Calculated properties

- B<sub>2</sub>S<sub>2</sub>O<sub>9</sub>, neutral B monovacancy (V<sub>B</sub>) in a sheet, periodic cell with 52 atoms: DFT (PBEsol) net spin moment of the cell 3 μB, largest spin moment on one atom 0.775 μB
- SrLu2O4 (space group Cmcm), In substituting for Sr, 1 in 4: mBEEF (remark: doubtful: it includes the strain energy of another functional's geometry) substitution energy 4.86 eV
- Au<sub>4</sub>FBr<sub>3</sub> (space group Cmm2, no. 35), neutral Au monovacancy (V<sub>Au</sub>) (next to 1 F), 32-atom simulation cell, with respect to the elemental phases: TM (remark: doubtful: it includes the strain energy of another functional's geometry) formation energy -0.16 eV
- scandium titanium ruthenium silicide Sc<sub>2</sub>TiRu<sub>3</sub>Si<sub>3</sub> (space group Amm2, no. 38): rev-vdW-DF2 density of states within about 0.2 eV of the Fermi level 0.375 states/eV per atom
- geikielite (MgTiO3) (space group R-3), Lu substituting for Mg, 1 in 8: DFT (r2SCAN) net spin moment of the cell 1 μB, largest spin moment on one atom 0.393 μB
- uranium manganese phosphide UMn<sub>4</sub>P<sub>2</sub> (space group P4<sub>2</sub>/mnm, no. 136), (001) face, 8.9-Å-thick slab: DFT (LDA) (remark: doubtful) work function 4.26 eV
- Y<sub>2</sub>Ni<sub>4</sub>Ge<sub>3</sub>Si (space group P-4m2, no. 115): DFT (r2SCAN) lattice constant a 4.005 Å, lattice constant c 9.635 Å
- VPd<sub>2</sub> intermetallic (space group Immm, no. 71), (100) face, 12.1-Å-thick slab: HISS density of states within about 0.2 eV of the Fermi level 0.510 states/eV per atom
- Fe<sub>2</sub>NiGa intermetallic (space group F-43m, no. 216), (110) face, 6.0-Å-thick slab: DFT (PBEsol) theoretical band gap 0.00 eV
- intermetallic CeRu4Sn6 (space group No. 121), (001) surface plane, film 14.6 angstroms in thickness: hybrid DFT (HSE06) work function 4.75 eV
- barium oxide Ba<sub>2</sub>O (space group P4/nmm, no. 129), (100) face, 12.6-Å-thick slab: PET-MAD-S 1.6 (machine-learned potential) surface energy 0.27 J/m2
- SrCa3Sn4O12 (space group Pm), neutral O vacancy (site 3 of 8), 40-atom cell, from the pure elements: hybrid DFT (HSE06) formation energy 4.60 eV
- indium aluminum phosphide InAlP<sub>2</sub> (space group I-42d, no. 122), Zn substituting for In (Zn<sub>In</sub>), on 1 of 8 sublattice sites: DFT (r2SCAN) substitution energy 1.07 eV
- NbSiC2 (space group Pmn21), (100) surface, 4.8 Å film: hybrid DFT (HSE06) theoretical band gap 0.00 eV
- ZrTiAu<sub>6</sub> intermetallic (space group C2/m, no. 12): hybrid DFT (HSE06) density of states within about 0.4 eV of the Fermi level 0.495 states/eV per atom
- Ca<sub>4</sub>Mg intermetallic (space group I4/m, no. 87): PBEsol+D3(BJ) density of states within about 0.2 eV of the Fermi level 1.196 states/eV per atom